Calculated properties

* hydrogenated amorphous silicon carbonitride (SiCN:H) with 39% H (modelled as Si36N22C28H54), one CO molecule, at one cell's bottleneck, in a ring of 13 Si, 10 C and 3 N atoms, centred 1.81 Å from the nearest atom of the undisturbed glass, closest contact O to H 2.27 Å: r2SCAN+rVV10 (remark: not checked against measurements; the glass is a bond-switching model; for the intact gas, which may also react with the glass) percolation barrier for permeation through the glass, measured from the free gas 0.41 eV, overall diffusion barrier along the optimal minimum-energy path (MEP) through the glass, referenced to the lowest-energy site 0.72 eV, zero-point vibrational energy correction to the permeation barrier height 0.04 eV